* VPt₈ intermetallic [I4/mmm]: PET-OMat-S (machine-learned potential) Voigt–Reuss–Hill shear modulus 71.53 GPa, Hill Young's modulus EH 195.3 GPa, second-order elastic constant C11 340.4 GPa, second-order elastic constant C12 164.4 GPa, second-order elastic constant C13 214.4 GPa, second-order elastic constant C33 300.6 GPa
* RhCo₂Pt intermetallic [I-4m2]: SevenNet-0 (machine-learned potential) Voigt–Reuss–Hill shear modulus 55.95 GPa, Hill Young's modulus EH 155.4 GPa, second-order elastic constant C11 269.1 GPa, second-order elastic constant C12 233.4 GPa, second-order elastic constant C13 202.8 GPa, second-order elastic constant C33 275.9 GPa
* rubidium rhodium hydride Rb₃RhH₆ [Fm-3m]: PBEsol Voigt–Reuss–Hill shear modulus 15.39 GPa, Hill Young's modulus EH 38.43 GPa, second-order elastic constant C11 52.50 GPa, second-order elastic constant C12 11.91 GPa, second-order elastic constant C44 12.78 GPa
* Sr₆As₂PAt₃ [C2/m]: PET-MAD-S 1.6 (machine-learned potential) Voigt–Reuss–Hill shear modulus 13.42 GPa, Hill Young's modulus EH 34.27 GPa, frequency of the highest optical mode at Γ in the computed cell 220.7 cm-1, mixing energy relative to Sr₂PAt and Sr₂AsAt in the R-3m structure 0.464 meV atom⁻¹, Hill-averaged Poisson ratio 0.277, isotropic aggregate VP 2.975 km/s
* Sc2BiSe [R3m]: PET-OMAD-S (machine-learned potential) Voigt–Reuss–Hill shear modulus 31.44 GPa, Hill Young's modulus EH 82.57 GPa, second-order elastic constant C11 100.5 GPa, second-order elastic constant C12 43.39 GPa, second-order elastic constant C13 69.85 GPa, second-order elastic constant C33 111.9 GPa
* In₆As₅Sb [P-4m2]: PET-OMat-S+D3(BJ) (machine-learned potential) Voigt–Reuss–Hill shear modulus 23.29 GPa, Hill Young's modulus EH 60.65 GPa, second-order elastic constant C11 87.52 GPa, second-order elastic constant C12 24.77 GPa, second-order elastic constant C13 41.34 GPa, second-order elastic constant C33 69.52 GPa
* ordered Mg₀.₅Zn₀.₅Ga₂Se₃Te [C2]: PET-OMat-S (machine-learned potential) Voigt–Reuss–Hill shear modulus 20.21 GPa, Hill Young's modulus EH 50.31 GPa, frequency of the highest optical mode at Γ in the computed cell 287.8 cm-1, mixing energy relative to MgGa₂Se₃Te and ZnGa₂Se₃Te in the C2 structure 15.15 meV atom⁻¹, Hill-averaged Poisson ratio 0.245, isotropic aggregate VP 3.551 km/s
* CaTiIrGa intermetallic [F-43m]: PET-OMat-S+D3(BJ) (machine-learned potential) Voigt–Reuss–Hill shear modulus 48.15 GPa, Hill Young's modulus EH 128.9 GPa, Hill-averaged Poisson ratio 0.338, isotropic aggregate VP 4.682 km/s, aggregate shear-wave velocity VS 2.316 km/s, elastic Debye temperature θD 306.0 K
* Mg3La3Pt2Pd [P-62m]: PET-MAD-S 1.6 (machine-learned potential) Voigt–Reuss–Hill shear modulus 24.49 GPa, Hill Young's modulus EH 64.81 GPa, second-order elastic constant C11 83.54 GPa, second-order elastic constant C12 40.93 GPa, second-order elastic constant C13 52.29 GPa, second-order elastic constant C33 98.94 GPa
* Al₇P₄Sb₂As [P1]: PET-MAD-S 1.6 (machine-learned potential) Voigt–Reuss–Hill shear modulus 39.56 GPa, Hill Young's modulus EH 99.27 GPa, frequency of the highest optical mode at Γ in the computed cell 411.9 cm-1, mixing energy relative to Al₇P₄Sb₃ and Al₇P₄As₃ in the R3 structure 7.435 meV atom⁻¹, Hill-averaged Poisson ratio 0.255, empirically predicted hardness HV 5.974 GPa
* NbCoC2 [P4/mmm]: PET-OMat-S (machine-learned potential) Voigt–Reuss–Hill shear modulus 138.5 GPa, Hill Young's modulus EH 354.2 GPa, mixing energy relative to NbC and CoC in the Fm-3m structure 152.5 meV atom⁻¹, Hill-averaged Poisson ratio 0.279, isotropic aggregate VP 7.923 km/s, aggregate shear-wave velocity VS 4.386 km/s
* KGeF₂Cl [P2₁/m]: PBEsol Voigt–Reuss–Hill shear modulus 6.08 GPa, Hill Young's modulus EH 15.62 GPa, Hill-averaged Poisson ratio 0.285, isotropic aggregate VP 2.655 km/s, aggregate shear-wave velocity VS 1.455 km/s, elastic Debye temperature θD 173.9 K
* WCo3Al2 [P4/mmm]: PET-OMat-S (machine-learned potential) Voigt–Reuss–Hill shear modulus 120.8 GPa, Hill Young's modulus EH 302.5 GPa, second-order elastic constant C11 354.9 GPa, second-order elastic constant C12 121.3 GPa, second-order elastic constant C13 147.7 GPa, second-order elastic constant C33 288.4 GPa
* BeCN2 [I-4m2]: PET-MAD-S 1.6 (machine-learned potential) Voigt–Reuss–Hill shear modulus 26.83 GPa, Hill Young's modulus EH 75.53 GPa, second-order elastic constant C11 219.9 GPa, second-order elastic constant C12 20.15 GPa, second-order elastic constant C13 104.3 GPa, second-order elastic constant C33 482.8 GPa
* cesium iridium sulfide Cs₄IrS₄ [C2/m]: SevenNet-0 (machine-learned potential) (remark: not the ground state; doubtful: it relaxed to a cell whose proportions differ from the given one's by over 8%) Voigt–Reuss–Hill shear modulus 5.86 GPa, Hill Young's modulus EH 15.47 GPa, frequency of the highest optical mode at Γ in the computed cell 349.1 cm-1, Hill-averaged Poisson ratio 0.319, isotropic aggregate VP 2.313 km/s, aggregate shear-wave velocity VS 1.192 km/s
* potassium sodium lanthanum iodide KNa₂LaI₆ [R3]: MACE-MPA-0 (machine-learned potential) Voigt–Reuss–Hill shear modulus 4.46 GPa, Hill Young's modulus EH 11.89 GPa, second-order elastic constant C11 17.58 GPa, second-order elastic constant C12 9.66 GPa, second-order elastic constant C13 8.80 GPa, second-order elastic constant C33 17.84 GPa
* BeSiAs₂ [Pmn2₁]: r²SCAN Voigt–Reuss–Hill shear modulus 60.61 GPa, Hill Young's modulus EH 145.4 GPa, Hill-averaged Poisson ratio 0.200, isotropic aggregate VP 6.300 km/s, aggregate shear-wave velocity VS 3.858 km/s, elastic Debye temperature θD 474.7 K
* chromium boride CrB₄ [Immm]: PET-OMat-S (machine-learned potential) Voigt–Reuss–Hill shear modulus 247.3 GPa, Hill Young's modulus EH 570.6 GPa, Hill-averaged Poisson ratio 0.154, isotropic aggregate VP 11.91 km/s, aggregate shear-wave velocity VS 7.617 km/s, elastic Debye temperature θD 1277 K
* sodium lithium manganese telluride NaLiMn₃Te₄ [Cm]: PET-OMat-S (machine-learned potential) Voigt–Reuss–Hill shear modulus 7.41 GPa, Hill Young's modulus EH 19.67 GPa, frequency of the highest optical mode at Γ in the computed cell 270.5 cm-1, mixing energy relative to Na₂Mn₃Te₄ and Li₂Mn₃Te₄ in the Cm structure -4.055 meV atom⁻¹, Hill-averaged Poisson ratio 0.328, isotropic aggregate VP 2.583 km/s
* NbAu₄Ag intermetallic [P4/mmm]: MACE-MPA-0 (machine-learned potential) Voigt–Reuss–Hill shear modulus 31.73 GPa, Hill Young's modulus EH 87.91 GPa, second-order elastic constant C11 174.8 GPa, second-order elastic constant C12 99.18 GPa, second-order elastic constant C13 111.1 GPa, second-order elastic constant C33 157.4 GPa
* ZrNi₅Al₄ intermetallic [P4/mmm]: PET-OMat-S (machine-learned potential) Voigt–Reuss–Hill shear modulus 54.38 GPa, Hill Young's modulus EH 145.5 GPa, second-order elastic constant C11 171.9 GPa, second-order elastic constant C12 140.6 GPa, second-order elastic constant C13 130.2 GPa, second-order elastic constant C33 206.2 GPa
* ordered Ba₀.₇₅Ca₀.₂₅MgPH [I4mm]: PET-OMat-S (machine-learned potential) Voigt–Reuss–Hill shear modulus 23.23 GPa, Hill Young's modulus EH 58.05 GPa, frequency of the highest optical mode at Γ in the computed cell 925.8 cm-1, mixing energy relative to BaMgPH and CaMgPH in the P4/nmm structure 8.491 meV atom⁻¹, Hill-averaged Poisson ratio 0.249, isotropic aggregate VP 4.594 km/s
* FeRu5Sn6 [C2/m]: PET-OMat-S (machine-learned potential) Voigt–Reuss–Hill shear modulus 63.30 GPa, Hill Young's modulus EH 163.6 GPa, frequency of the highest optical mode at Γ in the computed cell 247.9 cm-1, mixing energy relative to FeSn and RuSn in the P6/mmm structure -35.05 meV atom⁻¹, Hill-averaged Poisson ratio 0.292, isotropic aggregate VP 4.926 km/s
* hafnium zirconium sulfide Hf₂Zr₄S₃ [P-1]: PET-MAD-S 1.6 (machine-learned potential) Voigt–Reuss–Hill shear modulus 65.68 GPa, Hill Young's modulus EH 168.6 GPa, frequency of the highest optical mode at Γ in the computed cell 379.2 cm-1, mixing energy relative to Zr₂S and Hf₂S in the P-3m1 structure 3.765 meV atom⁻¹, Hill-averaged Poisson ratio 0.284, isotropic aggregate VP 5.369 km/s